Calculated properties

Formula	Space group	Case	Method	Remark	Result
ordered Ta0.5Nb0.5W3	Imm2, No. 44	(100)-oriented surface, slab thickness = 7.9 Å	r2SCAN+SOC	-	electron work function 4.14 eV
CdP2	Pna21, No. 33	Mn_P center (site 2 of 2), 1-in-16 replacement	r2SCAN+rVV10	-	net spin magnetic moment per cell 4 Bohr magnetons; max. atomic spin moment m_s 3.690 Bohr magnetons
Ag2CO3	P-6	Si substituting for C (site 1 of 3), 1 in 6	DFT-HSE06	doubtful: it includes the strain energy of another functional's geometry	substitution energy -2.09 eV
K2VCl3F	Immm	(010) surface, 12.2 Å film	DFT-HSE06	not the ground state	max. atomic spin moment m_s 2.425 Bohr magnetons
Ti	P6/mmm, No. 191	(10-11)-oriented surface, slab thickness = 15.9 Å	DFT (LDA)	-	density of states within about 0.2 eV of the Fermi energy 1.339 states/eV per atom
InAl2As2Sb	P3m1	Se substituting for As (site 3 of 4), 1 in 12	DFT-PBEsol	doubtful	substitution energy 0.22 eV
TaNb3Ru4	P4/mmm	(110) surface, 8.6 Å film	DFT-r2SCAN	-	mean nearest-neighbour (NN) spacing 2.636 Å; slab thickness between the outermost nuclei 6.804 Å; smallest interatomic separation 2.554 Å
cubic O3SrTi	-	Y_Ti center, 1-in-8 replacement	DFT-PBEsol	doubtful	net spin magnetic moment per cell 0.315 Bohr magnetons; max. atomic spin moment m_s 0.026 Bohr magnetons
ordered Ba0.25Sr0.75S	P4/mmm, No. 123	V_S^{0} center (next to 6 Sr), 32-site supercell	r2SCAN+rVV10	-	net spin magnetic moment per cell 0.000 Bohr magnetons; max. atomic spin moment m_s 0.000 Bohr magnetons
HfScZn2	Fm-3m, No. 225	-	DFT-PBEsol	-	mean atomic volume 17.6 Å^3/atom
Ca2RuZn3	R-3m, No. 166	Zr_Ca center, 1-in-8 replacement	BEEF-vdW	-	substitution energy 0.21 eV
Hf5In3	P63/mcm, No. 193	V_In^{0} center, 32-site supercell, μ_In at the In-rich limit	DFT-HSE06	doubtful: it includes the strain energy of another functional's geometry	defect formation enthalpy ΔH_f 3.15 eV
Ba2Ga3Pt4Sn	P-4m2, No. 115	He_i^{0} center, 30-site supercell	DFT-r2SCAN	-	density of states within about 0.4 eV of the Fermi energy 0.442 states/eV per atom
ordered Au2MgSi0.5Ge0.5S3Se	Cm, No. 8	-	DFT-HSE06	-	calculated band gap 1.55 eV
NiPt3Si8	Pm-3m, No. 221	-	DFT-PBEsol	-	formation enthalpy -0.48 eV/atom
Ge3Se4	C2/m, No. 12	(110)-oriented surface, slab thickness = 7.1 Å	DFT-PBEsol	-	mean nearest-neighbour (NN) spacing 2.477 Å; slab thickness between the outermost nuclei 5.855 Å; smallest interatomic separation 2.402 Å
LaAuSTe	R-3m	sheet, 1 layer	r2SCAN+D3(BJ)	-	electron work function 4.99 eV
L21 Pd2SnTm	-	-	DFT-r2SCAN	-	magnetization M 0.42 Bohr magnetons per atom
MgPb3S4	R-3m	neutral Pb vacancy (site 2 of 2), 32-atom cell, from the pure elements	DFT-PBEsol	-	defect formation enthalpy ΔH_f 2.20 eV
F6MnNi	R-3, No. 148	(11-20)-oriented surface, slab thickness = 9.9 Å	r2SCAN+rVV10	-	max. atomic spin moment m_s 2.828 Bohr magnetons
AlCrGa2O6	R3, No. 146	-	DFT (LDA)	-	max. atomic spin moment m_s 2.970 Bohr magnetons
TaNb7C4	Cm	middle pair	DFT-r2SCAN	-	a-axis lattice constant 9.943 Å; b-axis lattice constant 6.183 Å; unit-cell edge length c 10.96 Å; shortest Ta–Ta distance 4.435 Å
Au3NbZr4	P4/mmm, No. 123	Hf_Nb center, 1-in-4 replacement	DFT-r2SCAN	-	substitution energy -0.11 eV
CrO5P	P4/n, No. 85	-	PBEsol+U+SOC	-	max. atomic spin moment m_s 1.192 Bohr magnetons; largest single-atom μ_orb (magnitude) 0.023 Bohr magnetons
BrCl5K2S	I4mm, No. 107	-	DFT-HSE06	-	formation enthalpy -0.94 eV/atom
HfOZr	P3m1, No. 156	(11-20)-oriented surface, slab thickness = 6.5 Å	vdW-DF2	-	electron work function 3.55 eV
Ag3PSe4	Pmn21, No. 31	Nb_Ag center (site 2 of 2), 1-in-12 replacement	optB86b-vdW	doubtful: it includes the strain energy of another functional's geometry	substitution energy -0.14 eV
Co2Cu5	C2/m	(100) surface, 12.3 Å film	optPBE-vdW	-	density of states within about 0.2 eV of the Fermi energy 0.738 states/eV per atom; spin polarization near the Fermi level -53.02 %; max. atomic spin moment m_s 1.599 Bohr magnetons
In6PAs2Sb3	P1	Sn substituting for In (site 5 of 6), 1 in 12	r2SCAN+rVV10	-	calculated HOMO-LUMO energy gap ΔE_HL 0.000 eV
CN6NbW6	P3m1, No. 156	-	BEEF-vdW	-	density of states within about 0.4 eV of the Fermi energy 0.440 states/eV per atom
MgMoRh2	P4/mmm, No. 123	V_Rh^{0} center, 32-site supercell	DFT-PBEsol	-	density of states within about 0.4 eV of the Fermi energy 0.681 states/eV per atom
CuAlF6	R-3	-	BLYP	-	max. atomic spin moment m_s 1.022 Bohr magnetons